gaseous CoS⁻, quintet, anion of: cobalt monosulfide by ωB97X-D3(BJ) (remark: a ground state's spin is unsure) => zero-point vibrational energy (ZPVE) 0.030 eV, harmonic wavenumber (ωe) 479 cm⁻¹